amorphous Al2O3 film surface with an areal OH density of 7.2/nm², Mo(C6H6)2 adsorbed on a full inhibitor layer of (dimethylamino)trimethylsilane (bound by SiMe3(NMe2) + H* → SiC3H9* + C2H7N; 2.7 per nm²), less one molecule per cell,, 1.11 nm² cell, gas at 10 Pa | transition-state theory on r2SCAN+rVV10 (remark: not checked against measurements; a structure isn't fully relaxed; one patch of a glass that a learned potential made; the slab has a lower form; with estimated vibrations) | log10 θeq of the intact molecule at 250 °C, neglecting reactions -3.7
bare Cu(111), tetrakis(dimethylamido)zirconium adsorbed on a full inhibitor layer of acetic acid (bound by AcOH → C2H3O2* + ½ H2; 6.7 per nm²), less one molecule per cell,, 1.48 nm² cell, gas at 10 Pa | transition-state theory on optB88-vdW//r2SCAN+rVV10 (remark: not checked against measurements; with estimated vibrations) | log10 θeq of the intact molecule at 250 °C, neglecting reactions -6.4
clean W(110), H2O adsorbed on a full inhibitor layer of aniline (bound by aniline → C6H6N* + ½ H2; 2.0 per nm²), 1.48 nm² cell, gas at 10 Pa | transition-state theory on rev-vdW-DF2//r2SCAN+rVV10 (remark: r2SCAN+rVV10 missed its lab check on layers' densities and losses; includes a rearrangement of the surface) | log10 θeq of the intact molecule at 250 °C, neglecting reactions -5.3
a-Si3N4 slab terminated by NH2 (4.3 nm⁻²) and NH (4.3 nm⁻²), MoO2Cl2 adsorbed on a full inhibitor layer of methanesulfonic acid (bound by MeSO3H + NH2* → CH3SO3* + NH3; 3.4 per nm²), less one molecule per cell,, 1.16 nm² cell, gas at 10 Pa | transition-state theory on optB88-vdW//r2SCAN+rVV10 (remark: not checked against measurements; one patch of a glass that a learned potential made; the slab has a lower form; with estimated vibrations) | log10 θeq of the intact molecule at 400 °C, neglecting reactions -5.5
amorphous SiO2 with 4.1 OH per nm², benzoic acid adsorbed, 1.45 nm² cell, gas at 10 Pa | transition-state theory on rev-vdW-DF2//r2SCAN+rVV10 (remark: not checked against measurements; one patch of a glass that a learned potential made; the slab has a lower form) | log10 θeq of the intact molecule at 250 °C, neglecting reactions -2.8
amorphous HfO2 film surface with an areal OH density of 6.7/nm², MoO2Cl2 adsorbed on a full inhibitor layer of trimethoxy(propyl)silane (bound by Si(nPr)(OMe)3 + H* → SiC5H13O2* + CH4O; 2.5 per nm²), 1.19 nm² cell, gas at 10 Pa | transition-state theory on optB88-vdW//r2SCAN+rVV10 (remark: not checked against measurements; one patch of a glass that a learned potential made; with estimated vibrations) | log10 θeq of the intact molecule at 400 °C, neglecting reactions -9.5
bare Mo(110), dicarbonyl(methylcyclopentadienyl)(nitrosyl)molybdenum adsorbed, 1.12 nm² cell, gas at 10 Pa | transition-state theory on optB88-vdW//r2SCAN+rVV10 (remark: not checked against measurements; the adsorbed molecule has a nearly broken bond) | log10 θeq of the intact molecule at 250 °C, neglecting reactions 0.0
bare Ru(0001), (cyclopentadienyl)tris(dimethylamido)hafnium adsorbed on a full inhibitor layer of aniline (bound by aniline → C6H6N* + ½ H2; 1.9 per nm²), 1.57 nm² cell, gas at 10 Pa | transition-state theory on r2SCAN+rVV10 (remark: not checked against measurements; with estimated vibrations) | log10 θeq of the intact molecule at 250 °C, neglecting reactions -5.0
Cu2O(100) with 5.6 bridging OH/nm² (model of native copper oxide), (dimethylamino)trimethylsilane adsorbed, 1.43 nm² cell, gas at 10 Pa | transition-state theory on optB88-vdW//r2SCAN+rVV10 (remark: not checked against measurements) | log10 θeq of the intact molecule at 250 °C, neglecting reactions -4.3
Si(100)-(2×1) with two H per dimer, one on each dimer atom, HfCl4 adsorbed on a full inhibitor layer of butylphosphonic acid (bound by BuPO3H2 + H* → PC4H10O3* + H2; 5.1 per nm²), 1.18 nm² cell, gas at 10 Pa | transition-state theory on ωB97M-V//r2SCAN+rVV10 (remark: not checked against measurements; with estimated vibrations) | log10 θeq of the intact molecule at 250 °C, neglecting reactions -7.5
clean (100) surface of TiN, dichlorodimethylsilane adsorbed, 1.16 nm² cell, gas at 10 Pa | transition-state theory on optB88-vdW//r2SCAN+rVV10 (remark: not checked against measurements) | log10 θeq of the intact molecule at 250 °C, neglecting reactions -0.8
amorphous Ta2O5 film surface with an areal OH density of 4.7/nm², MoO2Cl2 adsorbed on a full inhibitor layer of acetic acid (bound by AcOH + OH* → C2H3O2* + H2O; 3.9 per nm²), 1.27 nm² cell, gas at 10 Pa | transition-state theory on ωB97M-V//r2SCAN+rVV10 (remark: not checked against measurements; one patch of a glass that a learned potential made; the slab has a lower form; with estimated vibrations) | log10 θeq of the intact molecule at 400 °C, neglecting reactions -4.2